According to r²SCAN, Ti39N41 (titanium nitride) (P-3m1) has a formation energy from the elements of -1.9 eV/atom. At the r²SCAN level, α-strontium pyrovanadate (100) shows a specific surface energy of 0.5 J/m2. At the r2SCAN+U level, nickel stannate (NiSnO3) (R-3) shows a formation energy from the elements of -1.6 eV/atom. At the r2SCAN+rVV10 level, ordered GaSb0.5As0.5 (I-42d) shows a density ρ of 5.50 g/cc and a cohesion energy of 3.28 eV/atom. According to G0W0 from r2SCAN, BaSr2Mg6N6 (P-31m) has a calculated QP gap at the G0W0 level of 3.04 eV. At the r²SCAN level, Zr(TeO3)2 (P41212) shows a volume of 16 Å³/atom. At the r²SCAN level, Cs2BeAlTiO4(AsO4) (P21) shows a formation energy from the elements of -2.6 eV/atom. At the r²SCAN level, tungsten disilicide (WSi2) (C2/m) shows a formation energy from the elements of -0.2 eV/atom. In experiments on WSi2 (C11 tetragonal, I4/mmm), the formation enthalpy is -22 kcal/mol. According to r2SCAN+rVV10, BaHgSe2 (Pmc21) has a formation energy from the elements of -1.4 eV/atom. According to r2SCAN+rVV10, the (31-1) surface of Na2LuScO4 (C2/m) has a VBM depth below vacuum of 4.7 eV. At the HSE06 level, Na2CaMn2V2SiO12 (I41/acd) shows a calculated min. direct gap of 2.71 eV. At the a learned potential (on structures that it relaxed and DFT didn't) level, orthorhombic cadmium titanate (Pnma) (ion: O, by: vacancy, directions: 1) (remark: here with no correction for the supercell's size) shows an Em(V_O) along the lowest-barrier path (MLIP) of 0.50 eV. At the PBEsol level, Sr4PtO6 (R-3c) shows a bulk modulus of 105 GPa. According to PBEsol, CoNb2O3 (cobalt niobium oxide) (P4/mmm) has a largest site-resolved magnetic moment of 1.19 Bohr magnetons, a net magnetization of 0.00 T, a modulus of the electron spin polarization P(EF) of 0.00 % and an energy of the lowest non-ferromagnetic order relative to the ferromagnetic state of -77 meV per magnetic atom. At the r2SCAN+rVV10 level, the (01-12) facet of Sr-Sn-Bi compound SrSn2Bi (R-3m) shows a WF of 3.3 eV. At the HSE06 level, KCuTe (P63/mmc) shows a calculated VBM–CBM gap of 1.8 eV.